DFT results

Calculations on a boron–scandium defect pair (B_Mg–Sc_Mg) in magnesium oxide (MgO) (charge +2, Cs symmetry, atom: the defect's B, with 3 O and 3 Mg as neighbours) with r2SCAN yield a highest single-atom vibrational wavenumber with all other atoms frozen of 1011 cm^-1, a single-atom vibrational frequency along the axis of intermediate stiffness with all other atoms frozen of 1004 cm^-1 and an Einstein-oscillator wavenumber ν̃_E for one atom vibrating along its axis of smallest force constant in an otherwise rigid lattice of 654 cm^-1. Calculations on an aluminum–boron defect pair (Al_C–B_C) in carbon (C) (Fd3̄m) (charge -1, C3v symmetry, atom: the defect's B, with 3 C and 1 Al as neighbours) with PBEsol at r2SCAN's lattice yield a highest single-atom vibrational wavenumber with all other atoms frozen of 1028 cm^-1.